At the r²SCAN level, orthorhombic TlKS (Pnma) shows an electron band mass of 0.59 m_e.

At the HSE level, wurtzite-derived Zn2SbN3 (Cmc21) shows an electron band mass of 0.14 m_e.

At the r2SCAN+D3(BJ) level, monoclinic SnPtSSe3 (Cm) shows an electron band mass of 0.46 m_e.

At the HSE level, orthorhombic Rb2Cu2SSe (Amm2) shows an electron band mass of 0.44 m_e.